First-principles data

InGaAl2N4 (space group Pm) by PET-MAD-S 1.6 (machine-learned potential) → volume 11.8 Å³ per atom
WMoO₅ (space group C2/m), ordering with C2/m symmetry, 86% of pairs unlike by HSE06 hybrid DFT → net moment 0.21 μB per atom
σ-Ni₂P₂O₇, biaxially strained by -2% in the (001) plane by PBE+U (remark: not the ground state) → largest spin moment on one atom 1.745 μB
BaMgF₂Cl₂ (space group Cm) by GGA-PBE → calculated smallest direct gap 5.263 eV
RuCoNi₂Si₈ (space group P2/m) by DFT-LDA → calculated band gap 0.00 eV
TaNb₃O₈ (space group Cmmm), uniaxially strained by +0.5% along [001] by r2SCAN meta-GGA → volume 11.8 Å³ per atom
HfTaC₂ (space group R3̄m) by SevenNet-0 (machine-learned potential) → volume 11.8 Å³ per atom
Hf₂TiSiO₈ (space group I4̄m2), uniaxially strained by +1.2% along [110] by AM05 → energy relative to the unstrained cell 0.679 meV/atom, uniaxial stress, positive in tension 1.828 GPa
Cu₂TaNbO₆ (space group R3), at 6 GPa by HSEsol → calculated band gap 1.66 eV
ZrFe6Ge6 (space group P6/mmm), +1.2% biaxial strain in the (11-20) plane by GGA-PBEsol → net moment 0.64 μB per atom
NaLi₂H₃ (space group P3̄m1) by PBE+D4 → mean electronic relative permittivity 3.713
Ti₂ZrCN₂ (space group P3m1), uniaxially strained by -1% along [11̄00] by r2SCAN meta-GGA → mean transverse strain 0.225 %
CoCu3In4 (space group P3m1) by GGA-PBEsol → density of states within about 0.2 eV of the Fermi level 0.715 states/eV per atom, spin polarisation near the Fermi level -44.93 %, largest spin moment on one atom 1.275 μB
NiCu₃ (space group Cmmm), biaxially strained by -2.4% in the (100) plane by PET-OMat-S (machine-learned potential) → energy relative to the unstrained cell 11.31 meV/atom, mean in-plane stress, positive in tension -6.690 GPa
CO₂ (space group P6₃22) by HSE06@PBE → calculated band gap 7.77 eV
LiSrV₂O₆ (space group Cmmm) by r2SCAN meta-GGA → net moment 0.10 μB per atom
MoCrGe₂S₂ (space group P2/m) by DFT-LDA (remark: not the ground state) → net moment 0.13 μB per atom
Hf2NbO6 (space group P-3m1), +1.5% uniaxial strain along [1-100] by PET-OMAD-S (machine-learned potential) → energy relative to the unstrained cell 1.738 meV/atom, uniaxial stress, positive in tension 3.514 GPa
hcp Zn, uniaxially strained by +2% along [0001] by GGA-PBE (remark: doubtful) → mean Fermi velocity 14.58 10⁵ m/s, energy relative to the unstrained cell 1.964 meV/atom
LiHAs2O6 (space group R32) by PBE+D3 → volume 8.4 Å³ per atom
AgF₂, 2D form by GGA-PBEsol (remark: doubtful) → lattice constant a 3.834 Å
Rb₂PdBr₄ (space group P4/mmm) by PET-OMat-S (machine-learned potential) → shear modulus (Hill average) 5.26 GPa, Young's modulus (Hill average) 13.15 GPa, elastic constant C11 17.97 GPa, elastic constant C12 3.00 GPa, elastic constant C13 5.15 GPa, elastic constant C33 16.66 GPa
TlNaI₂ (space group P4/mmm) by PET-OMat-S (machine-learned potential) → energy of formation -0.98 eV per atom
In₄P₂AsN (space group R3m) by GFN1-xTB (tight binding) → shear modulus (Hill average) 15.93 GPa, Young's modulus (Hill average) 43.94 GPa, elastic constant C11 91.08 GPa, elastic constant C12 46.63 GPa, elastic constant C13 42.30 GPa, elastic constant C33 102.2 GPa
LuGa₃O₆ (space group R3) by r2SCAN meta-GGA → energy of formation -2.46 eV per atom
Al4HfZrC5 (space group R3m), -3% biaxial strain in the (0001) plane, other dimensions held by SevenNet-l3i5 (machine-learned potential) → energy relative to the unstrained cell 32.44 meV/atom, mean in-plane stress, positive in tension -15.26 GPa
PbGeO₂ (space group P4/nmm) by DFT-LDA → volume 16.1 Å³ per atom
ZnSnPAs (space group Pmm2), uniaxially strained by +0.5% along [010] by GGA-PBE (remark: without LO-TO splitting) → top optical phonon 299 cm⁻¹
Ba₂LaTaO₆ (space group R3̄), +4.5% equibiaxial strain in (0001), other strain components zero by GGA-PBE → lowest optical phonon at the zone centre (negative if imaginary) 39.36 cm⁻¹
Cd₂Mg₂ZnTe₅ (space group R3m) by r2SCAN meta-GGA → mean electron mass 0.14 electron masses
SrCaTi₂O₆ (space group Cmmm), +2% equibiaxial strain in (001), other strain components zero by r2SCAN meta-GGA (remark: doubtful) → energy relative to the unstrained cell 11.47 meV/atom
HgZnS₂ (space group R3̄m) by DFT-LDA → lowest optical phonon at the zone centre (negative if imaginary) -105.3 cm⁻¹